Computed values

Task: estimate the r2SCAN+rVV10 result for the etch step HBr(g) → Br (on 1 Si) + H (on 1 N) (HBr splitting its H-Br bond, starting over Si and N) on unpassivated β-Si₃N₄ (101̄0) surface (1.32 nm² cell).
Answer: scissile Br–H bond length in the transition structure 1.52 Å and lower bound for the imaginary wavenumber at the transition state 541 cm-1

Q: What does r2SCAN+rVV10 give for the etch step HBr(g) → Br (on 1 Al and 2 Ni) + H (on 1 Al and 1 Ni) (HBr breaking its H-Br bond) on bare NiAl(110) (0.92 nm² cell)?
A: The Br-H separation at the saddle point (bond broken in the reaction) is 1.56 Å and the lower bound on the imaginary-mode wavenumber of the transition state is 73 cm-1.